Within PBEsol, Zr at the La position in rocksalt LaAs [Fm-3m] (1 in 27) (remark: doubtful) is found to have a ΔE_sub of 0.9 eV. The (0 1 0) facet of NiSi [Pmmn] (6.5 Å film) was studied in r2SCAN, where its N(E) within ~0.2 eV of E_F equals 0.324 states/eV per atom. A 2D sheet of BiSb3Se4Te2 was studied in HSEsol, where its IP equals 6.0 eV. A slab model of the (11-20) surface of CoFe (about 9 Å thick, with Mn for the outermost Fe) was studied in r²SCAN+rVV10 (remark: doubtful: the cells may differ in a second way, such as a distortion that only some of them made, so their differences needn't come from the stated change), where its N(E) within ~0.2 eV of E_F equals 0.557 states/eV per atom, its spin polarisation near the Fermi level equals -46.52 % and its highest spin magnetic moment among all atomic sites equals 3.996 μB.